DFT results

Q: What does LDA give for Mn at the Σ7 (21-30)[0001] symmetric tilt grain boundary in hcp Ru (substituting for Ru, 1.64 solute atoms per nm²)?
A: The Mn impurity moment is 3.24 Bohr magnetons.

Q: What does PBEsol give for Σ3 (111)[1-10] symmetric tilt grain boundary of CsCl-structured NiAl with substitutional Mn on Ni sites (7.04 solute atoms per nm²)?
A: The Mn impurity moment is 2.58 Bohr magnetons.

Q: What does PBEsol give for Mn substituting for Al at the (112)[1-10] symmetric tilt grain boundary in θ-CuAl2 (1.21 solute atoms per nm²) (remark: may include another fault beside the boundary; a lower structure may exist)?
A: The Mn impurity moment is 3.17 Bohr magnetons.

Q: What does PBEsol give for Mn in the Σ = 5 (310) symmetric tilt boundary of fcc Cu, tilt axis [001] (substituting for Cu, 4.95 solute atoms per nm²)?
A: The Mn impurity moment is 3.81 Bohr magnetons.

Q: What does LDA give for Σ3 (111)[1-10] symmetric tilt grain boundary of CsCl-structured RuAl with substitutional Mn on Al sites (3.24 solute atoms per nm²) (remark: the solute's site lies off the boundary plane)?
A: The Mn impurity moment is 2.56 Bohr magnetons.